Calculated properties

| Formula | Space group | Case | Functional | Remark | Result | experiment |
|---|---|---|---|---|---|---|
| 4H-ZnS | - | uniaxial strain ∥ [1-100]: -1% | r²SCAN | - | strain energy per atom 0.541 meV per atom; uniaxial normal stress (compression negative) -0.913 GPa | - |
| W2VSe6 | C2/m | - | HSE06 | - | net magnetization 0.13 Bohr magnetons per atom | - |
| W2Ti2S3Te5 | P3m1 | - | optB88-vdW | - | mean density of states in a window of roughly ±0.4 eV centred on EF 0.453 states/eV per atom | - |
| Ta4Ni | I4/m | - | HSE06 | - | mean density of states in a window of roughly ±0.2 eV centred on EF 0.804 states/eV per atom | - |
| CuClI | P1 | P1 order with 50% unlike pairs | PBEsol | - | ΔHf -0.43 eV atom⁻¹ | - |
| BaCaSnBiO6 | F-43m | at a pressure of 3 GPa | r²SCAN | - | mean atomic volume 14.7 Å3/atom | - |
| Rb3CoH6 | Fm-3m | +2.4% equibiaxial strain in (111) | optB86b-vdW | - | threshold energy for strong absorption (10 per micrometer) 3.777 eV; reflectivity R(λ = 589 nm) 12.29 %; n at 589 nm 2.079; k at 589 nm 0.002; n at 193 nm 1.329; k at 193 nm 0.791 | - |
| PbMgS2 | Pmmn | - | MACE-MPA-0 (machine-learned potential) | - | mean atomic volume 23.5 Å3/atom | - |
| CrBiO3 | Pm-3m | constrained to the TiBiO3 lattice | PBEsol+DMFT | - | largest local d moment surviving at long times in the paramagnet 2.871 μ_B; largest instantaneous d-electron local moment 3.021 μ_B | - |
| InAlNSb | P3m1 | - | r2SCAN+D3(BJ) | - | mean density of states in a window of roughly ±0.2 eV centred on EF 0.190 states/eV per atom | - |
| Sc3Ga3WO12 | R3 | - | CHGNet 0.3.0+D3(BJ) (machine-learned potential) | - | lowest zone-centre optic mode frequency (negative when imaginary) -27.15 cm⁻¹ | - |
| Mn4N | Pm-3m | +3% equibiaxial strain in (110) | HSE06 | - | mean density of states in a window of roughly ±0.2 eV centred on EF 0.456 states/eV per atom; spin polarization around the Fermi energy -40.21 %; highest spin moment of any atom 3.965 μ_B | unstrained Mn4N (Pm-3m): ordered moment 3.7 μB (for Mn, 300 K, corner Mn site, neutron diffraction) |
| Fe2Co2Cu5Au3 | Cm | - | PBEsol | - | unit-cell edge length a 7.050 angstrom; cell parameter along the b axis 7.758 angstrom; lattice constant c 5.874 angstrom; volumetric mass density 12.33 g/cm3; average nearest-neighbor distance ⟨dNN⟩ 2.475 angstrom; conventional unit-cell parameter β 107.4 degrees | - |
| Ti3C2Si | P6_3/mmc | shear strain of +0.75% between the [11-20] and [0001] directions | PBEsol | - | mean density of states in a window of roughly ±0.4 eV centred on EF 0.303 states/eV per atom; strain energy per atom 0.326 meV per atom; shear stress component 1.211 GPa | - |
| ordered BaGa0.5Al0.5 | R3m | - | HSE06 | doubtful: it includes the strain energy of another functional's geometry | ΔHf -0.36 eV atom⁻¹ | - |
| SnCdS2 | P-3m1 | - | PBEsol | - | lowest zone-centre optic mode frequency (negative when imaginary) 45.21 cm⁻¹ | - |
| Tl2PuCl6 | P-3m1 | - | PBEsol | doubtful | hole effective mass (harmonic mean over directions) 4.688 m₀ | - |
| Hg3STe2 | Imm2 | constrained to the Cd3STe2 lattice | r²SCAN | - | average nearest-neighbor distance ⟨dNN⟩ 2.652 angstrom; ⟨dNN⟩ (Hg site, 4-fold coordination) 2.745 angstrom | - |
| VNb | Pmm2 | - | r²SCAN | - | computed band-gap energy 0.00 eV | - |
| MnFe4Pt3 | Pm | +1% equibiaxial strain in (001) | r²SCAN | - | mean atomic volume 13.9 Å3/atom | - |
| MnFe3Co3 | Fmm2 | - | PBEsol | - | mean atomic volume 10.9 Å3/atom | - |
| HfPtCuIn | P4_222 | - | PET-OMat-S (machine-learned potential) | - | ΔHf -0.46 eV atom⁻¹ | - |
| Ti3Ru4Ni2Al3 | P-3m1 | P-3m1 atomic arrangement with 67% mixed pairs | OFR2 | doubtful: it includes the strain energy of another functional's geometry | ΔHf -0.75 eV atom⁻¹ | - |
| KYZnCl6 | P312 | - | PBEsol | doubtful | hole effective mass (harmonic mean over directions) 2.735 m₀ | - |